Calculated properties

* Co$_{2}$Al$_{13}$Cd (Amm2), (001)-plane biaxial strain: +0.5%: CHGNet 0.3.0 (machine-learned potential) (remark: doubtful: it relaxed to a cell whose proportions differ from the given one's by over 8%) strain-induced change in total energy 0.190 meV/atom, direction-averaged in-plane stress σ$_{ip}$ (positive for tension) 0.319 GPa
* Sc$_{2}$AlN$_{3}$ (I4/mmm), +2% uniaxial strain parallel to [110]: PBE strain-induced change in total energy 3.700 meV/atom, uniaxial stress (tension positive) 5.562 GPa
* MoGeSi (I4mm), +2.4% biaxial strain parallel to (001), zero out-of-plane strain: PET-OMat-S (machine-learned potential) strain-induced change in total energy 21.68 meV/atom, direction-averaged in-plane stress σ$_{ip}$ (positive for tension) 9.501 GPa
* MgCdZn2O4 (Pm), +1.2% uniaxial strain along [010]: PET-OMAD-S (machine-learned potential) strain-induced change in total energy 0.538 meV/atom, uniaxial stress (tension positive) 1.102 GPa
* antiperovskite Ca$_{3}$SnO, under +4.5% shear between [001] and [110]: r2SCAN strain-induced change in total energy 7.878 meV/atom, shear stress τ 2.496 GPa
* Cd2V2O7 (C2/m), -3.6% biaxial strain in the (001) plane, other dimensions held: PET-MAD-S 1.6 (machine-learned potential) strain-induced change in total energy 24.03 meV/atom, direction-averaged in-plane stress σ$_{ip}$ (positive for tension) -8.174 GPa
* karrooite (MgTi2O5) (Cmcm), +2% biaxial strain in the (001) plane: GFN1-xTB (tight binding) strain-induced change in total energy 6.479 meV/atom, direction-averaged in-plane stress σ$_{ip}$ (positive for tension) 5.049 GPa
* CuPt-ordered InGaAs$_{2}$ (R3m), (0001)-plane biaxial strain: +1.5%: PBEsol strain-induced change in total energy 4.210 meV/atom, direction-averaged in-plane stress σ$_{ip}$ (positive for tension) 1.788 GPa
* ZnIn6GeN8 (P3m1), +3.38% shear strain between [1-100] and [0001]: SevenNet-0 (machine-learned potential) strain-induced change in total energy 2.472 meV/atom, shear stress τ 1.563 GPa
* ZrGeSi (C2/c), -2.4% uniaxial strain parallel to [001]: PET-OMat-S (machine-learned potential) strain-induced change in total energy 7.308 meV/atom, uniaxial stress (tension positive) -5.529 GPa
* cubic SrTiO3 (Pm-3m), +0.8% uniaxial strain along [110]: PBEsol strain-induced change in total energy 0.646 meV/atom, uniaxial stress (tension positive) 2.296 GPa
* RbCl (Pm-3m), (110)-plane biaxial strain: +1.2%: rSCAN strain-induced change in total energy 0.683 meV/atom, direction-averaged in-plane stress σ$_{ip}$ (positive for tension) 0.451 GPa
* Sn$_{5}$S$_{4}$Se (Immm), +2% biaxial strain parallel to (001), zero out-of-plane strain: PET-MAD-S 1.6 (machine-learned potential) strain-induced change in total energy 7.500 meV/atom, direction-averaged in-plane stress σ$_{ip}$ (positive for tension) 2.279 GPa
* Ga3AlP3As (R3m), +3% biaxial strain in the (0001) plane: PET-OMAD-S+D3(BJ) (machine-learned potential) strain-induced change in total energy 18.58 meV/atom, direction-averaged in-plane stress σ$_{ip}$ (positive for tension) 4.755 GPa
* WMoTe$_{4}$ (C2/m), +1.5% uniaxial strain parallel to [010]: rev-vdW-DF2 strain-induced change in total energy 2.001 meV/atom, uniaxial stress (tension positive) 1.700 GPa
* Pb$_{3}$SnO$_{4}$ (Pm), (001)-plane biaxial strain: +2%: rev-vdW-DF2 strain-induced change in total energy 3.699 meV/atom, direction-averaged in-plane stress σ$_{ip}$ (positive for tension) 1.697 GPa